Q: What does DFT-r2SCAN give for VSb2 in I4/mcm?
A: The ρ is 7.62 g cm⁻³, the decomposition energy ΔEd (compound minus competing phases) is 105 meV per atom, the atomization energy per atom is 3.34 eV per atom and the density of states at the Fermi level is 0.46 per eV per atom.

Q: What does DFT-r2SCAN give for europium nickel copper arsenide (Eu2NiCuAs2) in Pc, No. 7?
A: The ρ is 7.82 g cm⁻³, the decomposition energy ΔEd (compound minus competing phases) is 23 meV per atom, the atomization energy per atom is 4.06 eV per atom and the density of states at the Fermi level is 0.89 per eV per atom.

Q: What does r2SCAN+rVV10 give for nickel fluoride (NiF3) in R-3, No. 148?
A: The ρ is 4.64 g cm⁻³, the decomposition energy ΔEd (compound minus competing phases) is -114 meV per atom and the atomization energy per atom is 3.88 eV per atom.

Q: What does r2SCAN+rVV10 give for potassium niobium iodide (KNbI6) in R-3, No. 148?
A: The ρ is 4.44 g cm⁻³, the decomposition energy ΔEd (compound minus competing phases) is 53 meV per atom and the atomization energy per atom is 2.79 eV per atom.